First-principles data

Formula; Symmetry; Theory; Result; expt.
Bi3SbTe4I4; P3m1; HSE06+D3(BJ); "elastic constant C33 37.54 GPa; elastic constant C44 16.84 GPa; highest zone-centre vibration of the computed cell 172.1 cm⁻¹; energy of mixing from BiTeI and SbTeI in the P3m1 structure -0.716 meV/atom; Poisson's ratio (Hill average) 0.250"; -
trigonal Na2ThCl6; No. 162; rVV10; "elastic constant C33 19.31 GPa; elastic constant C44 4.32 GPa; highest zone-centre vibration of the computed cell 281.4 cm⁻¹; Poisson's ratio (Hill average) 0.296"; -
trigonal Ag2GaTlO4; No. 164; DFT (PBEsol); "elastic constant C33 356.5 GPa; elastic constant C44 7.93 GPa; Poisson's ratio (Hill average) 0.402"; -
ZnLa2; P4/mmm; hybrid DFT (HSE06); "elastic constant C33 44.00 GPa; elastic constant C44 28.40 GPa; Poisson's ratio (Hill average) 0.231; longitudinal speed of sound in a polycrystal 3.210 km/s; transverse speed of sound in a polycrystal 1.899 km/s; elastic Debye temperature 199.4 K"; -
tetragonal AlY4Ga3; No. 123; DFT (PBEsol); "elastic constant C33 91.87 GPa; elastic constant C44 60.57 GPa; Poisson's ratio (Hill average) 0.281; longitudinal speed of sound in a polycrystal 4.609 km/s; transverse speed of sound in a polycrystal 2.544 km/s; elastic Debye temperature 300.8 K"; -
Ir2Cd3; P-3m1; BEEF-vdW; "elastic constant C33 227.9 GPa; elastic constant C44 24.35 GPa; Poisson's ratio (Hill average) 0.409; longitudinal speed of sound in a polycrystal 3.329 km/s; transverse speed of sound in a polycrystal 1.309 km/s; elastic Debye temperature 161.6 K"; -
trigonal BaLu2Se3; No. 164; optB88-vdW; "elastic constant C33 84.69 GPa; elastic constant C44 52.82 GPa; Poisson's ratio (Hill average) 0.303; longitudinal speed of sound in a polycrystal 3.688 km/s; transverse speed of sound in a polycrystal 1.960 km/s; elastic Debye temperature 219.3 K"; -
trigonal Hf2WS3Te3; No. 156; rVV10; "elastic constant C33 47.41 GPa; elastic constant C44 12.91 GPa; Poisson's ratio (Hill average) 0.242"; -
hexagonal Nb3CoAl3Ge2; No. 189; DFT (PBEsol); "elastic constant C33 242.2 GPa; elastic constant C44 110.8 GPa; Poisson's ratio (Hill average) 0.309; longitudinal speed of sound in a polycrystal 6.215 km/s; transverse speed of sound in a polycrystal 3.270 km/s; elastic Debye temperature 441.9 K"; -
tetragonal MoV2N; No. 129; DFT (PBEsol); "elastic constant C33 436.9 GPa; elastic constant C44 70.19 GPa; Poisson's ratio (Hill average) 0.322; longitudinal speed of sound in a polycrystal 7.344 km/s; transverse speed of sound in a polycrystal 3.764 km/s; elastic Debye temperature 558.1 K"; -
trigonal Cs3RbNa2Sb2; No. 156; SG4; "elastic constant C33 15.54 GPa; elastic constant C44 7.81 GPa; Poisson's ratio (Hill average) 0.232; longitudinal speed of sound in a polycrystal 2.438 km/s; transverse speed of sound in a polycrystal 1.441 km/s; elastic Debye temperature 135.2 K"; -
hexagonal LaPd2Al; No. 194; DFT (PBEsol); "elastic constant C33 116.1 GPa; elastic constant C44 30.10 GPa; Poisson's ratio (Hill average) 0.333; longitudinal speed of sound in a polycrystal 4.255 km/s; transverse speed of sound in a polycrystal 2.129 km/s; elastic Debye temperature 261.4 K"; -
rhombohedral Cs2FCl; No. 166; DFT (PBEsol); "elastic constant C33 29.16 GPa; elastic constant C44 12.80 GPa; Poisson's ratio (Hill average) 0.313; longitudinal speed of sound in a polycrystal 2.718 km/s; transverse speed of sound in a polycrystal 1.417 km/s; elastic Debye temperature 147.4 K"; -
trigonal NiCu3Ga2; No. 164; DFT (PBEsol); "elastic constant C33 257.8 GPa; elastic constant C44 38.54 GPa; Poisson's ratio (Hill average) 0.382; longitudinal speed of sound in a polycrystal 4.631 km/s; transverse speed of sound in a polycrystal 2.022 km/s; elastic Debye temperature 293.4 K"; -
trigonal Ir2Al2Ge; No. 164; hybrid DFT (HSE06); "elastic constant C33 320.9 GPa; elastic constant C44 93.13 GPa; Poisson's ratio (Hill average) 0.315; longitudinal speed of sound in a polycrystal 5.352 km/s; transverse speed of sound in a polycrystal 2.782 km/s; elastic Debye temperature 371.9 K"; -
trigonal MgRh2O6; No. 162; hybrid DFT (HSE06); "elastic constant C33 150.1 GPa; elastic constant C44 78.86 GPa; Poisson's ratio (Hill average) 0.287; longitudinal speed of sound in a polycrystal 6.313 km/s; transverse speed of sound in a polycrystal 3.448 km/s; elastic Debye temperature 523.1 K"; -
hexagonal calcium oxide; No. 194; DFT (r2SCAN); "elastic constant C33 209.8 GPa; elastic constant C44 62.86 GPa; Poisson's ratio (Hill average) 0.331"; CaO (rock salt, Fm-3m): Poisson's ratio = 0.223 (273 K, Hill average of single-crystal constants, ultrasonic pulse)
BeCN2; I-4m2; DFT (PBEsol); "elastic constant C33 463.6 GPa; elastic constant C44 7.85 GPa; Poisson's ratio (Hill average) 0.369"; -
hexagonal Ti2In; No. 194; hybrid DFT (HSE06); "elastic constant C33 262.9 GPa; elastic constant C44 59.38 GPa; Poisson's ratio (Hill average) 0.268; longitudinal speed of sound in a polycrystal 5.675 km/s; transverse speed of sound in a polycrystal 3.196 km/s; elastic Debye temperature 402.0 K"; -
tetragonal AgZn2AlSe4; No. 121; DFT (PBEsol); "elastic constant C33 82.12 GPa; elastic constant C44 32.02 GPa; Poisson's ratio (Hill average) 0.336; longitudinal speed of sound in a polycrystal 4.276 km/s; transverse speed of sound in a polycrystal 2.127 km/s; elastic Debye temperature 249.2 K"; -
LuZr4; I4/m; DFT (PBEsol); "elastic constant C33 107.9 GPa; elastic constant C44 47.38 GPa; Drude plasma energy (mean over directions) 4.804 eV; Drude plasma energy (in the basal plane) 4.804 eV; Drude plasma energy (along c) 4.804 eV; resistivity times mean free path, ρλ (mean over directions) 8.411 10⁻¹⁶ Ω m²"; -
tetragonal Ba4SiP; No. 123; DFT (PBEsol); "elastic constant C33 55.12 GPa; elastic constant C44 5.79 GPa; Drude plasma energy (mean over directions) 1.941 eV; Drude plasma energy (in the basal plane) 1.955 eV; Drude plasma energy (along c) 1.914 eV; resistivity times mean free path, ρλ (mean over directions) 35.50 10⁻¹⁶ Ω m²"; -
chalcopyrite cadmium germanium phosphide; -; DFT (r2SCAN); "elastic constant C33 100.6 GPa; elastic constant C44 52.93 GPa; Poisson's ratio (Hill average) 0.276; longitudinal speed of sound in a polycrystal 5.268 km/s; transverse speed of sound in a polycrystal 2.932 km/s; elastic Debye temperature 344.4 K"; Debye temperature = 340 K (chalcopyrite)
tetragonal ScRhAu2; No. 123; AM05; "elastic constant C33 242.4 GPa; elastic constant C44 108.7 GPa; Poisson's ratio (Hill average) 0.322; longitudinal speed of sound in a polycrystal 4.436 km/s; transverse speed of sound in a polycrystal 2.276 km/s; elastic Debye temperature 300.0 K"; -
trigonal KAgTiF6; No. 149; DFT (PBEsol); "elastic constant C33 19.72 GPa; elastic constant C44 8.94 GPa; Poisson's ratio (Hill average) 0.344; longitudinal speed of sound in a polycrystal 3.203 km/s; transverse speed of sound in a polycrystal 1.560 km/s; elastic Debye temperature 201.4 K"; -
LaIrIn3; I4mm; DFT (PBEsol); "elastic constant C33 106.5 GPa; elastic constant C44 24.51 GPa; Poisson's ratio (Hill average) 0.374; longitudinal speed of sound in a polycrystal 3.410 km/s; transverse speed of sound in a polycrystal 1.528 km/s; elastic Debye temperature 178.2 K"; -
tetragonal CsCo2P2; No. 139; hybrid DFT (HSE06); "elastic constant C33 88.35 GPa; elastic constant C44 34.85 GPa; Poisson's ratio (Hill average) 0.194; longitudinal speed of sound in a polycrystal 4.972 km/s; transverse speed of sound in a polycrystal 3.063 km/s; elastic Debye temperature 375.6 K"; -
hexagonal SrPd2Ga3; No. 191; DFT (PBEsol); "elastic constant C33 187.7 GPa; elastic constant C44 42.60 GPa; Drude plasma energy (mean over directions) 5.632 eV; Drude plasma energy (in the basal plane) 5.709 eV; resistivity times mean free path, ρλ (mean over directions) 10.95 10⁻¹⁶ Ω m²; resistivity times mean free path, ρλ (in the basal plane) 10.41 10⁻¹⁶ Ω m²"; -
tetragonal Ta4Mo3; No. 139; DFT (r2SCAN); "elastic constant C33 352.5 GPa; elastic constant C44 37.28 GPa; Poisson's ratio (Hill average) 0.390; longitudinal speed of sound in a polycrystal 4.625 km/s; transverse speed of sound in a polycrystal 1.966 km/s; elastic Debye temperature 258.3 K"; -
hexagonal NbRhNi; No. 194; hybrid DFT (HSE06); "elastic constant C33 470.8 GPa; elastic constant C44 68.21 GPa; Poisson's ratio (Hill average) 0.348; longitudinal speed of sound in a polycrystal 5.970 km/s; transverse speed of sound in a polycrystal 2.881 km/s; elastic Debye temperature 403.0 K"; -
Zr3PdAl3Si2; P-62m; hybrid DFT (HSE06); "elastic constant C33 214.7 GPa; elastic constant C44 99.20 GPa; Poisson's ratio (Hill average) 0.314; longitudinal speed of sound in a polycrystal 6.279 km/s; transverse speed of sound in a polycrystal 3.273 km/s; elastic Debye temperature 425.2 K"; -
tetragonal MgZnRh2N2; No. 123; HSE12s; "elastic constant C33 597.1 GPa; elastic constant C44 59.71 GPa; Poisson's ratio (Hill average) 0.319; longitudinal speed of sound in a polycrystal 5.949 km/s; transverse speed of sound in a polycrystal 3.070 km/s; elastic Debye temperature 449.4 K"; -